Simulation summary

Crystal & Symmetry & Case & Functional & Remark & Result \\
\hline
LaCoAl4 & Pmma & r2SCAN structure, axes b < c < a & r2SCAN + SOC & - & Sharvin conductance per unit area through the (001) plane 0.122 ×10¹⁵ S/m²; Sharvin conductance per unit area through the (100) plane 0.119 ×10¹⁵ S/m²; Sharvin conductance per unit area through the (010) plane 0.0996 ×10¹⁵ S/m²; Sharvin conductance per unit area through the (110) plane 0.110 ×10¹⁵ S/m²; Sharvin conductance per unit area through the (101) plane 0.128 ×10¹⁵ S/m²; Sharvin conductance per unit area through the (011) plane 0.111 ×10¹⁵ S/m² \\
hexagonal wurtzite AlN with a cation-site Si fraction of 8.33% and an anion-site C fraction of 8.33% & - & zero external stress, random alloy modelled by one Al$_{44}$Si$_4$C$_4$N$_{44}$ SQS & r2SCAN+rVV10 & - & crystallographic density 3.274 g/cm3; effective polar optical phonon frequency in the plane normal to c 683 cm⁻¹; ω$_{eff}$,∥ of the polar phonons (∥ c) 620 cm⁻¹ \\
NH$_2$ adsorbed on Al/Ir-terminated IrAl(110) & - & in-plane cell area 1.02 nm² & RPBE//rev-vdW-DF2 & not checked against measurements & average formation energy per adsorbate with respect to NH$_3$ and H$_2$ gases, 1.0 adsorbates/nm² -0.02 eV; average formation energy per adsorbate with respect to NH$_3$ and H$_2$ gases, 3.9 adsorbates/nm² 0.04 eV; average formation energy per adsorbate with respect to NH$_3$ and H$_2$ gases, 5.9 adsorbates/nm² 0.06 eV; average formation energy per adsorbate with respect to NH$_3$ and H$_2$ gases, 7.8 adsorbates/nm² 0.09 eV; average formation energy per adsorbate with respect to NH$_3$ and H$_2$ gases, 8.8 adsorbates/nm² 0.22 eV \\
H interstitial near the amorphous Al$_2$O$_3$/amorphous In$_3$GaZn$_2$O$_8$ interface & - & d = 2.3 Å from interface 1 into a-Al$_2$O$_3$, bonding: 1 O (q = +1), 1 Ga + 1 In (q = -1) & HSE06 hybrid DFT & one site in one model; one charge is only metastable; its depth differs with its charge; this method missed its lab check & +1/-1 trap level above the valence band edge of amorphous In$_3$GaZn$_2$O$_8$ 3.29 eV; thermodynamic transition level (+1/-1), energy below the conduction band minimum of amorphous In$_3$GaZn$_2$O$_8$ -1.02 eV; +1/-1 trap level above the valence band edge of amorphous Al$_2$O$_3$ 3.23 eV; thermodynamic transition level (+1/-1), energy below the conduction band minimum of amorphous Al$_2$O$_3$ 2.21 eV \\
Rh adatom on a free-standing GaS monolayer containing a single top-layer S vacancy & - & activated state for permeation through the membrane & r2SCAN+rVV10 & - & deformation energy of the sheet 2.15 eV \\
the reaction CHCH2CH2C* → CCH2CH2C* + H* on Ru(0001) & - & - & r2SCAN+rVV10//rev-vdW-DF2 & not checked against measurements & reaction energy for separately adsorbed reactants and products -0.48 eV \\
a-SiO$_2$ (4.1 OH/nm²) & - & reaction CH3O3S* + H2O → MeSO3H + OH* at a full inhibitor layer of methanesulfonic acid (bound by MeSO3H + OH* → CH3SO3* + H2O; 3.4 per nm²), A = 1.45 nm² per cell & r2SCAN+rVV10 & one patch of a glass that a learned potential made; the slab has a lower form & H–O separation at the saddle point for the bond that forms 1.11 Å; O–Si separation at the saddle point for the bond that forms 1.75 Å; O–H separation at the saddle point for the bond that breaks 1.31 Å; O–Si separation at the saddle point for the bond that breaks 1.92 Å; lower bound on the imaginary frequency along the reaction coordinate at the transition state 143 cm⁻¹; zero-point energy correction to the transition-state energy relative to the separated reactants 0.05 eV \\
a-HfO$_2$ (6.7 OH/nm²) & - & reaction CF3C2H4SH → C3H4F3S* + H* (by S-H scission), 1.19 nm² supercell, gas pressure 10 Pa & transition-state theory on ωB97M-V//r2SCAN+rVV10 & r2SCAN+rVV10 missed its lab check on sticking probabilities; one patch of a glass that a learned potential made; with estimated vibrations & log10 of the rate constant from the adsorbed state in s⁻¹ at 250 °C 11.7 \\
ZnF$_2$ surface with (110) orientation & - & ligand transfer F* + Hhfac → hfac* + HF, which hands hfac to a top Zn atom (originally bonded to 5 F), surface area of 1.65 nm² per cell & ωB97M-V//r2SCAN+rVV10 & not checked against measurements; the product has a lower form & energy of the separated products relative to the separated reactants -0.12 eV \\
hydroxylated hexagonal La$_2$O$_3$(0001) (10.0 OH nm⁻²) & - & reaction O-H* + O-Hf(NEtMe)3* → (O)2Hf(NEtMe)2* + HNEtMe (later ligand exchange; following O-H* + Hf(NEtMe)4 → O-Hf(NEtMe)3* + HNEtMe; the grafted Hf is bonded to one O and one OH of the surface), A = 1.20 nm² per surface cell & rev-vdW-DF2//r2SCAN+rVV10 & not checked against measurements & reaction energy to the separated products 0.22 eV; overall reaction energy to separated products, best site found 0.15 eV; energy change of reaction up to the adsorbed products -0.46 eV; desorption energy of the gaseous product 0.69 eV \\
gas-phase reaction TiI3 → TiI2 + I & - & - & a collision-limit estimate on CCSD(T)//PBE0-D3(BJ) & not checked against measurements & common logarithm of an upper bound on the high-pressure-limit rate constant in s⁻¹ at 200 °C -15.4; common logarithm of an upper bound on the high-pressure-limit rate constant in s⁻¹ at 300 °C -9.8; common logarithm of an upper bound on the high-pressure-limit rate constant in s⁻¹ at 400 °C -5.9 \\
β-Si3N4(0001) with 6.0 NH2 and 6.0 NH per nm² & - & reaction N-AlMeCl* + NH3 → N-AlCl(NH2)* + CH4 (co-reactant's ligand exchange; following N-H* + AlMe2Cl → N-AlMeCl* + CH4; the grafted Al is bonded to one N and two NH2 of the surface), 1.50 nm² cell & r2SCAN+rVV10 & - & change in activation energy on including ZPE, with the adsorbed state as the initial state -0.12 eV; zero-point energy correction to the transition-state energy relative to the separated reactants -0.05 eV; change in the pre-reaction adsorption energy on including ZPE 0.07 eV; zero-point vibrational contribution to the energy of reaction, from isolated reactants to isolated products 0.01 eV \\
dissociative (e,2e) reaction of gas-phase RuH$_4$ leading to neutral RuH$_3$ and the H⁺ ion & - & - & CCSD(T)//ωB97X-D3(BJ) & not checked against measurements & 0 K thermochemical threshold energy 16.59 eV \\
gaseous Ru(allyl)Br & - & name: (allyl)bromoruthenium & ωB97M-V//ωB97X-D3(BJ) & - & E(anion, optimized) − E(anion, neutral geometry) -0.09 eV \\
low-density amorphous InGaZnO$_4$ (4.75 g/cm³) & - & O atom (bonded to 2 In and 1 Ga; 3.03 Å from the defect) at an O vacancy (charge +2; the missing O was bonded to 2 In and 1 Ga; nearest metals In at 1.9 Å, In at 2.5 Å, Ga at 2.7 Å, Ga at 3.4 Å and In at 3.8 Å) & LAK on r2SCAN geometries & such values missed their lab check; a learned potential made the glass & ¹⁷O QCC (C_Q) 4.48 MHz \\
Ti$_2$N & P4$_2$/mnm, tetragonal & interstitial aluminum ($\mathrm{Al_{i}}$) diffusion & RPBE on r2SCAN geometries & not checked against measurements & E$_m$ along [001] 0.10 eV; activation energy for migration in three dimensions 2.10 eV; formation energy of the highest transition state for Al migration, referenced to bulk Al 4.58 eV \\
P on S's site in free-standing monolayer 2H-WS2 & - & - & dielectric-dependent range-separated hybrid r2SCAN & such values missed their lab check & (0/−1) defect level above the top of the valence band 0.98 eV; (0/−1) defect level below the bottom of the conduction band 1.95 eV; CTL (0/-1) w.r.t. vacuum -5.45 eV \\
gas-phase dissociation Hf(OEt) → Hf + OEt & - & - & PBE0-D3(BJ)//ωB97X-D3(BJ) & not checked against measurements; an atom's spin-orbit lowering may be too small; a structure keeps a stray imaginary mode & dissociation energy at 0 K 5.06 eV \\
reaction AlH3(N(CH3)3)* → AlH3* + N(CH3)3* on Ir(111) precovered with 11.6 F per nm² & - & in-plane cell area 1.03 nm² & r2SCAN+rVV10//rev-vdW-DF2 & the same calculation in rev-vdW-DF2 missed its lab check on clean surfaces' barriers; only an estimate, as no saddle converged & apparent activation energy relative to the gas-phase reactant -4.34 eV \\
the gas-phase reaction GaF3(OMe2) → GaF3 + Me2O & - & - & a collision-limit estimate on ωB97M-V//PBE0-D3(BJ) & not checked against measurements & common logarithm of an upper bound on the high-pressure-limit rate constant in s⁻¹ at 200 °C 3.7; common logarithm of an upper bound on the high-pressure-limit rate constant in s⁻¹ at 300 °C 6.1; common logarithm of an upper bound on the high-pressure-limit rate constant in s⁻¹ at 400 °C 7.8 \\
B1 TiC & - & silicon-for-titanium substitution & DFT (PBEsol) & not checked against measurements & trace of the relaxation volume tensor -2.7 Å³; strain derivative of the formation energy under tensile biaxial strain in the (001) plane 71 meV/%; formation energy change per unit tensile strain under [100] uniaxial stress 29 meV/% \\
amorphous 4:2:3 indium-gallium-zinc oxide & - & O atom (bonded to 2 In and 1 Ga; 2.82 Å from the defect) at an O vacancy (charge 0; the missing O was bonded to 3 In; nearest metals In at 1.6 Å, In at 2.0 Å, In at 2.2 Å, Ga at 3.0 Å and Zn at 3.2 Å) & r2SCAN meta-GGA & not checked against measurements; a learned potential made the glass; with the core hole its sign may differ & O 1s BE shift (initial state only) vs. mean O BE of the defect-free film -0.25 eV; initial-state O 1s core-level binding energy shift relative to the same atom in the defect-free structure 0.12 eV \\
CuCl* → Cu* + Cl* on Al-terminated θ-CuAl$_2$(001) & - & - & RPBE//rev-vdW-DF2 & the surface itself rearranges; no saddle, as the path falls straight to the products & barrier along the proposed path, relative to the adsorbed reactant 0.27 eV; apparent activation energy along the proposed path, relative to the reactant in the gas phase -2.45 eV \\
Ta & P4$_2$/mnm, tetragonal & interstitial silicon ($\mathrm{Si_{i}}$) diffusion & r2SCAN meta-GGA & not checked against measurements; activation energies built on it missed their lab check & activation energy for migration in three dimensions 1.20 eV \\
P21/c monoclinic ZrO$_2$ with 3.12% La and 3.12% Gd cation-site substitution and 1.56% compensating O-site vacancies & - & zero external stress, random alloy modelled by one Zr$_{30}$LaGdO$_{63}$ SQS & r2SCAN+rVV10 & - & average clamped static dielectric constant 20.2; lowest principal static κ at fixed strain 16.8; middle principal static relative permittivity at fixed strain 21.4; highest principal component of the static clamped-strain permittivity 22.4 \\
the reaction AlH(CH3)Cl* → AlHCl* + CH3* on Al-terminated Al3Ta(110) & - & - & rev-vdW-DF2 & this method puts whole depositions too far uphill & reaction energy for separately adsorbed reactants and products 0.71 eV \\
nitrogen incorporated in place of oxygen in an amorphous oxide of In, Ga and Zn in the atomic ratio 1:1:4 & - & n-type limit (E$_F$ at the CBM), ½N$_2$ and ½O$_2$ reservoirs, O site with pre-defect bonds to Zn of 1.99, 2.03, 2.04 and 2.09 Å & HISS & a learned potential made the glass; not checked against measurements, and a related check on crystals missed; a single hole may be bound too weakly; one site in one model & energy required to form the defect in charge state 0 4.78 eV \\
the reaction Al(CH3)3Cl* → Al(CH3)2Cl* + CH3* on Rh(111) & - & - & harmonic transition-state theory on r2SCAN+rVV10//rev-vdW-DF2 & the same calculation in rev-vdW-DF2 missed its lab check on barriers; an earlier saddle may be higher; the slab's lower magnetic state isn't used & log10 of the reverse reaction rate per site in s⁻¹ at unit coverages and 300 °C -0.9 \\
diamond cubic Si & Fd$\bar{3}$m, cubic & vanadium at a substitutional site, charge 0, spin 1/2, about D2d symmetry, nucleus: Si with 4 Si at 2.35 to 2.36 Å, 3.88 Å from the atom with the most spin, mean of 8 alike & HSE06 hybrid DFT & the ground state is unsure; sensitive to the k-mesh & spin density integrated over the atom's Voronoi cell -0.003 electrons; integrated s spin density inside the atomic PAW sphere 0.001 electrons; d-projected spin magnetization within the atom's PAW sphere -0.001 electrons \\
w-AlN & - & boron-for-aluminum substitution paired with interstitial hydrogen, charge state -1, Cs symmetry & RPBE at r2SCAN's lattice & - & B–H bond length at the defect 1.228 Å \\
one silver atom incorporated on the nickel sublattice of NiSi at 0.5 Å below the Ni/Si-terminated (111) face & - & lattice constants ordered b < a < c & rev-vdW-DF2 & - & height of the silver atom over the uppermost atoms of the pristine surface -0.13 Å; off-center displacement of Ag 0.43 Å; shortest Ag–Si distance 2.55 Å; shortest Ag–Ni distance 2.67 Å; Bader charge on Ag -0.17 e; maximum atomic displacement d$_{max}$ in the host 0.79 Å \\
gaseous NbF4(OH) & - & - & PBE0-D3(BJ) & - & permanent electric dipole moment 2.08 D; HOMO energy, E$_{HOMO}$ -11.14 eV; calculated HOMO-LUMO energy gap 8.00 eV; ZPE 58.4 kJ mol⁻¹; absolute entropy at 298 K (standard state) 367 J/(mol K); harmonic vibrational frequency of the most intense IR band 695 cm⁻¹ \\